formula  symmetry  case  method  remark  result
AbC/BcA-stacked HfSSe over HfS2 (Se, Hf and S planes from the bottom up)  -  sites lettered from the bottom, anions in capitals, strained to a common lattice  rev-vdW-DF2 with spin-orbit coupling  not checked against measurements  valence band maximum relative to the vacuum above (at Γ) -5.692 eV; share of the valence band maximum on layer 1 from the bottom 0.00 %; share of the valence band maximum on layer 2 from the bottom 100 %; conduction band minimum relative to the vacuum above (at M) -5.354 eV; share of the conduction band minimum on layer 1 from the bottom 68 %; share of the conduction band minimum on layer 2 from the bottom 32 %
all-amorphous Al2O3-on-InGaZn4O7 stack  -  Al atom (bonded to 4 O at 1.69 to 1.95 Å; 3.2 Å from the defect's centre; 0.3 Å into the amorphous InGaZn4O7 from the interface) at an O vacancy (charge 0; 1.0 Å into the amorphous InGaZn4O7 from the interface) in a stack  HSE06 ΔSCF  atoms' shifts narrowly missed their lab check; one small model of the interface; includes a wider rearrangement of the stack; atoms move off their sites; the frozen core made Al's shifts 12% off in test molecules  core-level Al 2p binding-energy shift (relative to the same atom without the defect) 0.41 eV
surface reaction CH3CH2I_ads → CH2CH2I_ads + H_ads on Ru(0001) with 2.0 × 10¹⁴ cm⁻² of preadsorbed CH2CHCHCH2  -  1.02 nm² cell  r2SCAN+rVV10//rev-vdW-DF2  the same calculation in rev-vdW-DF2 missed its lab check on clean surfaces' barriers; an adsorbed state may be short-lived; the saddle is mainly another motion than the bond's breaking; further bonds break past the saddle; the top lies below the separated reactants or products  reverse activation barrier from the separately adsorbed products -0.03 eV
baddeleyite-type HfO2  -  S_O–Ti_Hf, charge +1, spin 1/2, on the O site with 3 Hf at a mean 2.08 Å, about C1 symmetry, nucleus: Ti with 6 O at 1.87 to 2.45 Å and 1 S at 2.32 Å, part of the defect, 2.32 Å from the atom with the most spin  hybrid DFT (HSE06)  transition-metal guests' couplings missed their lab check; this charge is never the stable one  principal ⁴⁷Ti hyperfine value (smallest in size) -0.60 MHz; principal ⁴⁷Ti hyperfine value (middle in size) 0.98 MHz; principal ⁴⁷Ti hyperfine value (largest in size) 1.72 MHz; core-polarization part of the isotropic ⁴⁷Ti hyperfine coupling 0.66 MHz
bare (100) face of TiN  -  surface N atom (bonded to 5 Ti, and to C of the adsorbate; 0.3 Å below the adsorbate-free surface's top heavy atom) beside reacted CF (split into C (on N and Ti) and F (on Ti)), coverage 0.86 per nm²  PBEsol ΔSCF on r2SCAN+rVV10 geometries  its lab check passed, but had no case like this; other products may be lower  core-level N 1s binding energy (from the Fermi level, calibrated to one measured line) 398.69 eV; core-level N 1s binding-energy shift (relative to the substrate's own line) 1.26 eV
α-Al2O3  R-3c  La on Al's site next to Zn on Al's site, charge 0, spin 1/2, about C1 symmetry, nucleus: Al with 6 O at 1.85 to 1.98 Å, 1.85 Å from the atom with the most spin  r2SCAN on HSE06 geometries  -  net spin on the atom (in its Voronoi cell) -0.005 electrons
orthorhombic Si2 Zr1  #63  bound He–vacancy pair, with the vacancy on the Si site,, the lowest of the inequivalent Si sites  PBEsol on rescaled r2SCAN geometries  not checked against measurements  log10 of the vacancies per host atom needed to trap half of the He (100 °C) -25.0; log10 of the vacancies per host atom needed to trap half of the He (400 °C) -14.4; log10 of the vacancies per host atom needed to trap half of the He (800 °C) -9.5
Ge  -  P_Ge–V_Ge, at the measured lattice, charge 0, spin 1/2, about Cs symmetry, nucleus: Ge with 4 Ge at 2.44 to 2.48 Å, 2.48 Å from the atom with the most spin, mean of 2 alike  DD-PBE0 on HSE06 geometries  probably depends on the cell's size; sensitive to the k-mesh  net spin on the atom (in its Voronoi cell) 0.041 electrons
added Li atom in a-TiN  -  relaxed from the largest voids, mean over sites  DFT (r2SCAN)  this method missed its lab check; a learned potential made the glass; other atoms move most in some hops; the glass settled further at some sites; some hops end in hardly any well; an estimate, as the glass settled further at some sites; single hops understate the barrier to diffusion  solution energy at the easiest hop's saddle (against bulk Li) 0.64 eV
adsorbed CH2CH(O)CCH on Ir(100)  -  -  rev-vdW-DF2  -  shortest bond from adsorbate C to surface Ir 2.04 Å; shortest bond from adsorbate O to surface Ir 2.09 Å; longest C-H bond length within the adsorbate 1.11 Å; longest C-C bond length within the adsorbate 1.53 Å; C-O bond length within the adsorbate 1.48 Å
reconstructed adsorbate-free β-Si3N4(0001)  -  one impact of a neutral 50 eV Ar atom, incident along the normal, on a line that passes 1.78 Å from N 0.8 Å below the top and 0.46 Å from Si 1.9 Å below the top, slab at 0 K  r2SCAN molecular dynamics  not checked against measurements; one trajectory, not a mean  number of the slab's bonds left broken 0.00
tetragonal N5 Ta4  #87  O diffusing interstitially, at the highest saddle for diffusion in three dimensions, O next to 3 Ta and 4 N, host N displaced off the lattice sites  DFT (r2SCAN)  -  Bader charge of O -1.17 e; Bader volume of O 8.5 Å³
rutile SnO2  #136  migration of the Ta_Sn–V_Sn pair, path: the lowest for long-range travel along one line, charge -3  DFT (PBEsol)  not checked against measurements  migration barrier 3.47 eV; migration volume (positive if pressure raises the barrier) 0.1 Å³; slope of the migration barrier with tensile biaxial strain in the (001) plane -31 meV/%; slope of the migration barrier with tensile strain under uniaxial stress along [100] (minimum over orientations) -103 meV/%; slope of the migration barrier with tensile strain under uniaxial stress along [100] (maximum over orientations) 91 meV/%
third transition state in the aqueous cleavage of the Si-O bond of Si(OSi(OH)3)2(OH)-OSi(OH)3 (a cluster model of SiO2) by H3PO4  -  3 further explicit waters, etchant at 1 mol/L, associative path; at this point: Si-O breaks  ωB97M-V/SMD//B3LYP-D4  -  Si-O Wiberg bond order (bond to the leaving group) 0.23; intrinsic atomic orbital charge on the central Si 1.92 e; intrinsic atomic orbital charge on the leaving O -0.87 e
amorphous indium gallium oxide with an atomic In:Ga ratio of 2:1  -  In atom (bonded to 5 O and 1 H; to 5 O without the defect; 2.29 Å from the defect) at interstitial H (charge -1; as H on metal; nearest metals In at 1.9 Å, In at 2.3 Å, Ga at 3.0 Å, Ga at 3.1 Å and In at 3.2 Å)  LAK on r2SCAN geometries  such values missed their lab check, which had only other elements; a learned potential made the glass; usually not the lowest form at this charge  quadrupole coupling C_Q of ¹¹⁵In -335 MHz
tetragonal Mg1 Se2 Zn1  #115  P_Mg, an ordered alloy  DD-RSH-CAM  -  distance from the P atom to its nearest neighbour, Se (charge 0) 2.37 Å; displacement of the P atom from the lattice site (charge 0) 1.13 Å; distance from the P atom to its nearest neighbour, Se (charge -1) 2.39 Å; displacement of the P atom from the lattice site (charge -1) 0.88 Å
wurtzite GaN  P63mc  Sc on Ga's site next to interstitial N, net spin 2 μB at charge +1 and 1 μB at charge 0  HISS + one-dimensional multiphonon theory with HSE06 coupling  from an extrapolated curve; other routes probably dominate; depends on where the coupling is taken; such values missed their lab check badly, and real capture can be far faster  direct multiphonon capture cross-section at 300 K (electron capture at charge +1) 3.6e-16 cm²
a-InGaZnO (In:Ga:Zn = 1:1:2)  -  O atom (neighbours Zn at 1.97 Å (which has 4 O), Zn at 2.03 Å (4 O), In at 2.08 Å (5 O), In at 2.15 Å (5 O)), defect-free, quenched sample 8  LAK ΔSCF on r2SCAN geometries  not checked against measurements; a learned potential made the glass  core-level O 1s binding-energy shift (relative to its element's mean in the defect-free film) -0.03 eV
a-InGaZnO (In:Ga:Zn = 1:4:1)  -  O atom (bonded to 1 In and 2 Ga; 3.86 Å from the defect) at an O vacancy (charge +2; the missing O was bonded to 3 Ga; nearest metals Ga at 2.4 Å, Ga at 2.8 Å, Ga at 2.9 Å, Ga at 3.2 Å and Ga at 3.3 Å)  HSE06 on r2SCAN geometries  such values missed their lab check; a learned potential made the glass; includes a lasting rearrangement of the glass  quadrupole coupling C_Q of ¹⁷O 3.66 MHz
tetragonal Mo1 Si2  #139  bound F–vacancy pair, with the vacancy on the Mo site,, F next to 1 Si  DFT (r2SCAN)  -  shortest F-Si distance 1.68 Å; distance of F from the nearest ideal Mo site (a vacated one) 1.19 Å
anatase polymorph of TiO2 with 3 P and 1 Li incorporated substitutionally at Ti sites for every 16 formula units  -  lowest arrangement found, stress-free, space group P1  r2SCAN+rVV10  not checked against measurements  mean bond length of Ti 1.917 Å; shortest bond of Ti 1.760 Å; effective coordination number of Ti 5.2; largest displacement of Ti from its ideal site 0.57 Å; mean bond length of P 1.534 Å; shortest bond of P 1.502 Å
bare Cu(110)  -  ordered monolayer of the phosphonic acid C18H39O3P (R-PO(OH)2 → RPO3H* + ½ H2, R = octadecyl), 4.46 molecules per nm², 2 per cell  r2SCAN+rVV10 on rev-vdW-DF2 geometries  not checked against measurements; a thicker slab binds a little more weakly  reaction energy per molecule (from the uncoated surface and the gas, negative if favourable) -3.87 eV
baddeleyite (ZrO2)  -  Mo_Zr, charge -1, spin 3/2, about C1 symmetry, nucleus: O with 2 Zr at 2.04 to 2.08 Å and 1 Mo at 2.06 Å, 2.06 Å from the atom with the most spin  hybrid DFT (HSE06)  -  isotropic ¹⁷O hyperfine coupling a 0.33 MHz; axial ¹⁷O hyperfine coupling b (A∥ = a + 2b) 1.79 MHz; net spin on the atom (in its Voronoi cell) 0.069 electrons; net p spin on the atom (in its PAW sphere) 0.017 electrons
gaseous WF5(OiPr)  -  name: pentafluoro(isopropoxo)tungsten  G0W0@ωB97X-D3(BJ)//ωB97X-D3(BJ)  not checked against measurements  binding energy of occupied level 1 (counted from the highest, with levels of like energy grouped) 12.5 eV; binding energy of occupied level 2 (counted from the highest, with levels of like energy grouped) 14.0 eV; binding energy of occupied level 3 (counted from the highest, with levels of like energy grouped) 14.1 eV; binding energy of occupied level 4 (counted from the highest, with levels of like energy grouped) 14.5 eV; binding energy of occupied level 5 (counted from the highest, with levels of like energy grouped) 14.5 eV; binding energy of occupied level 6 (counted from the highest, with levels of like energy grouped) 14.6 eV
isolated Cd atom on a suspended pristine 1T-SnS2 monolayer  -  -  r2SCAN+rVV10  not checked against measurements; a lower state that displaces an atom of the sheet isn't counted  barrier to pass through the sheet from its deepest site 2.30 eV
cubic Al3 In1 P4  #215  Rh_In, an ordered alloy  r2SCAN with HSE06 band edges  -  zero phonon line (hole capture at charge -1) 1.32 eV; relaxation energy (hole capture at charge -1) 0.20 eV; mean phonon energy (hole capture at charge -1) 35 meV; lower bound on the Huang Rhys factor (hole capture at charge -1) 5.8; classical barrier to nonradiative capture (hole capture at charge -1) 1.53 eV; emission width at 300 K (hole capture at charge -1) 0.26 eV
free-standing 2H-MoS2 monolayer with Zr at the S site  -  -  r2SCAN+rVV10  a lower bound, as the guest's own compounds aren't counted; not checked against measurements  formation energy when neutral (Mo-rich, with Zr from hcp Zr) 0.81 eV; formation energy when neutral (S-rich, with Zr from hcp Zr) 2.19 eV
reaction of In(CH3O)2(CH3) with CH3OH to form In(CH3O)3 and CH4 in the gas phase  -  -  transition-state theory with Eckart tunneling on PW6B95-D3(BJ)//ωB97X-D3(BJ)  the same calculation in ωB97M-V missed its lab check on rates  log10 of the rate constant in cm³ molecule⁻¹ s⁻¹ (100 °C, high-pressure limit) -25.1; log10 of the rate constant in cm³ molecule⁻¹ s⁻¹ (200 °C, high-pressure limit) -23.0; log10 of the rate constant in cm³ molecule⁻¹ s⁻¹ (300 °C, high-pressure limit) -21.5; log10 of the rate constant in cm³ molecule⁻¹ s⁻¹ (400 °C, high-pressure limit) -20.5
reaction of MoCl2I3 with HI to form MoClI4 and HCl in the gas phase  -  -  PW6B95-D3(BJ)//ωB97X-D3(BJ)  the same calculation in ωB97M-V missed its lab check on transition metals' reaction enthalpies  reaction enthalpy at 298 K -13.3 kJ/mol
one additional Ni atom in an amorphous SiOₓ network with x = 1.75  -  mean over cells' lowest sites  PBEsol on r2SCAN geometries  not checked against measurements; the glass is a bond-switching model; charge or spin leaves the guest in some cells; an electronic state is unsure; inside a band  transition level above valence band (+3/+2) -0.88 eV
a shorted capacitor of wurtzite Al0.86B0.14N (0001) between V-ended VN(111) electrodes  -  8 cation planes thick, ordered alloy with zigzag chains of the rarer cation, rock-salt VN strained to fit the film, single domain  r2SCAN+rVV10  not checked against measurements  lower principal strain of the electrode to fit the film (positive if tensile) 4.5 %; higher principal strain of the electrode to fit the film (positive if tensile) 4.8 %
excess nitrogen atom in a-TiSi  -  in one cell, at the most stable site, with nearby atoms Si 1.86, Ti 2.00, Ti 2.09, Ti 2.14, Ti 2.17, Ti 2.45 Å away, without zero-point energy  DFT (r2SCAN)  not checked against measurements; a learned potential made the glass  solution energy at the most stable site (per atom, from N2 gas) -2.04 eV